Simulation summary

## Sn3GeO4 (P1, triclinic)
r2SCAN+rVV10 results
density: 5.662 g/cm^3
⟨dNN⟩: 2.009 Å
lattice constant a: 4.975 Å
cell length b: 5.259 Å
unit cell dimension c: 5.526 Å
mean bond length at the Ge site for 3-fold coordination: 1.910 Å

## (100)-oriented SrCuZn3 surface (Cmcm, orthorhombic), 6.0 Å thick
r2SCAN meta-GGA results
electronic density of states near the Fermi level (within about 0.2 eV): 0.467 states/eV per atom

## (010)-oriented ZrTiTe3 surface (P21/m, monoclinic), 3.8 Å thick
DFT-LDA results
remark: doubtful: it includes the strain energy of another functional's geometry
surface energy: 0.71 J m-2

## K2NaZnF6 (I4/m), Rb substituting for K, 1 in 6
DFT (PBEsol) results
lattice constant a: 5.874 Å
unit cell dimension c: 8.331 Å
mean dopant-site bond length (CN = 12): 2.966 Å
ΔV/V (per-atom volumes): 0.883 %

## RbAmO2F2 (R-3m), (11-20) surface, 4.2 Å film
DFT (PBEsol) results
maximum local spin moment: 3.325 μ_B

## InBiO2 (R-3m, rhombohedral), Cd(In) defect, 1 of 7 replaced
OFR2 results
electronic density of states near the Fermi level (within about 0.4 eV): 0.140 states/eV per atom

## GeSiC3 (Imm2, orthorhombic)
HSEsol results
remark: doubtful: the average over energy may be far from the value at the Fermi level itself, and can even change the other way
electronic density of states near the Fermi level (within about 0.4 eV): 0.062 states/eV per atom

## (100)-oriented K3H2F surface (Immm, orthorhombic), 7.7 Å thick
r2SCAN meta-GGA results
VBM depth below vacuum: 3.65 eV

## ScAg2In (Fm-3m, cubic), Cu(Ag) defect, 1 of 16 replaced
HSE06 hybrid DFT results
electronic density of states near the Fermi level (within about 0.4 eV): 0.310 states/eV per atom

## Rb2NiCl5 (I4mm), (100) surface, 14.1 Å film
vdW-DF2 results
magnetic moment: 0.12 μ_B/atom

## Y5Pd4Ga (P4/mmm, tetragonal), V(Ga) (q = 0) defect, 40-atom host supercell
SG4 results
electronic density of states near the Fermi level (within about 0.4 eV): 0.655 states/eV per atom

## (110)-oriented Ta5Mo surface (P4/mmm, tetragonal), 4.6 Å thick
HISS results
work function Φ: 4.79 eV

## RhAgP2O8 (C2/m), neutral P vacancy, 36-atom cell, from the pure elements
HSE06 hybrid DFT results
remark: doubtful: it includes the strain energy of another functional's geometry
E_f: 10.41 eV

## (100)-oriented Nb2WTiO8 surface (Cmmm, orthorhombic), 10.2 Å thick
DFT (PBEsol) results
electronic density of states near the Fermi level (within about 0.2 eV): 0.452 states/eV per atom

## (110)-oriented PbBiO2Cl surface (Cmcm, orthorhombic), 15.3 Å thick
DFT-LDA results
EA: 3.62 eV

## Ba2BiTaO6 (R-3), Na substituting for Ba, 1 in 6
r2SCAN meta-GGA results
lattice constant a: 6.024 Å
unit cell dimension c: 14.66 Å
mean dopant-site bond length (CN = 3): 2.511 Å
ΔV/V (per-atom volumes): -2.881 %

## Y2CN2O2 (P-3m1, trigonal)
HSE06 hybrid DFT results
ΔHf: -2.29 eV per atom

## ZrIn2Al (I4/mmm), (100) surface, 10.3 Å film
WC results
work function Φ: 4.22 eV

## (100)-oriented ScZr2In3 surface (Cmmm, orthorhombic), 6.6 Å thick
DFT (PBEsol) results
surface energy: 1.35 J m-2

## LiZrPdAl (F-43m, cubic), Be(Li) defect, 1 of 8 replaced
HSE06 hybrid DFT results
remark: doubtful: it includes the strain energy of another functional's geometry
substitutional energy: 0.86 eV

## CaAu5Ge2 (Immm, orthorhombic)
r2SCAN meta-GGA results
density: 12.15 g/cm^3
⟨dNN⟩: 2.590 Å
lattice constant a: 4.274 Å
cell length b: 7.257 Å
unit cell dimension c: 10.31 Å
mean bond length at the Ge site for 7-fold coordination: 2.689 Å

## LaY2In6 (P6/mmm, hexagonal), Y(i) (q = 0) defect, 27-atom host supercell
HSE06 hybrid DFT results
electronic density of states near the Fermi level (within about 0.4 eV): 0.417 states/eV per atom

## Nb2V3Al (R-3m, rhombohedral), Al(Nb) (q = 0) defect, 24-atom host supercell
DFT-LDA results
electronic density of states near the Fermi level (within about 0.4 eV): 1.039 states/eV per atom

## Ga3BAs4 (P1), neutral As-on-Ga antisite (site 2 of 3), 32-atom cell
DD-r2SCANH results
calculated largest gap near EF: 0.442 eV
calculated HOMO-LUMO gap: 0.324 eV